Calculated properties

Formula  Space group  Case  Method  Remark  Surface energy [J/m2]
LiHgTaS4  I-4  (001) surface  r2SCAN+rVV10  may be polar  0.80
LaAsF  Cmce  (0 0 1)-oriented surface  DFT (r2SCAN)  -  0.58
Al2BiAs  I-42d  (2 1 1)-oriented surface  r2SCAN+rVV10  -  0.80
Na2InGaSn4  P21  (1 1 0)-oriented surface  r2SCAN+rVV10  -  0.60
Cd3Te2S  Cmc21  (3 1 0)-oriented surface  DFT (r2SCAN)  -  0.28
Cr3Tc2C4  P63/mmc  (20-21) surface, no spin  DFT (r2SCAN)  -  3.33
Cu3Sn2Si3P6  I-43m  (211) surface  DFT-PBEsol  may be polar  0.98
GeSeS  C2  (101) surface  DFT (r2SCAN)  perhaps lowered by a distortion  0.21
Ti4Nb2GaAlH2  I4/mmm  (1 1 0)-oriented surface  DFT-PBEsol  -  2.09
Ba2TiNb2WO12  P1  (110) surface  r2SCAN+rVV10  -  1.17
Al3Te5  P21/c  (30-1) surface  DFT (r2SCAN)  -  0.30
chalcopyrite zinc tin diphosphide  I-42d  (1 1 1)-oriented surface  DFT (r2SCAN)  may be polar  0.96
Hf2TiPt3Zn3  Pnma  (1 0 1)-oriented surface  DFT (r2SCAN)  -  1.50
caesium lead fluoride  P4mm  (1 0 2)-oriented surface  r2SCAN+rVV10  -  0.21
beta-K2SO4-type dibarium silicate  -  (2 1 0)-oriented surface  DFT (r2SCAN)  -  0.81
TaZn3  Pm-3m  (3 1 1)-oriented surface  DFT (r2SCAN)  -  2.25